DFT results

formula & system & method & remark & quadrupole coupling C_Q of ¹⁷O [MHz] \\
\hline
amorphous In-Ga-O with In:Ga = 1:2 & O atom (bonded to 2 In and 2 Ga; 3.54 Å from the defect) at an O vacancy with one H 2.7 Å away (charge -1; as H on metal; the missing O was bonded to 1 In and 2 Ga; the metals nearest to the vacant site are Ga at 0.8 Å, In at 2.3 Å, Ga at 2.8 Å, Ga at 3.2 Å and Ga at 3.5 Å) & HSE06 on r2SCAN geometries & such values missed their lab check; a learned potential made the glass; metals trap two of the electrons, and in HSE06 such forms are almost never as stable as charge +1 & -2.41 \\